Crystal & Space group & Functional & Average volume per atom [Å^3/atom] \\
\hline
ZnAg$_{3}$ & Pmmm & SevenNet-0 (machine-learned potential) & 17 \\